Computed values

O interstitial near the amorphous SiO$_2$/amorphous InGaZnO$_4$ interface (1.7 Å into the amorphous InGaZnO4 from interface 2, bonded to 1 O at charge +2, bonded to 1 Ga + 1 In + 1 Zn at charge -2) was studied in TASK (remark: one site in one model; a metastable level in HSE06; the glass itself may hold the carrier; not converged with the cell's size; the same calculation in HSE06 missed its lab check), where its (-1/-2) charge transition level above the a-InGaZnO$_4$ VBM equals 0.76 eV.
interstitial O near the interface of amorphous Al2O3 on amorphous InGaZnO4 (2.3 Å into the amorphous InGaZnO4 from interface 1, bonded to 2 O at charge +2, bonded to 2 Ga + 1 Zn at charge -2) was studied in TASK (remark: one site in one model; a metastable level in HSE06; the glass itself may hold the carrier; includes a wider rearrangement of the stack; the defect moves or rebonds away from this site; not converged with the cell's size; the same calculation in HSE06 missed its lab check), where its (-1/-2) charge transition level above the a-InGaZnO$_4$ VBM equals 0.68 eV.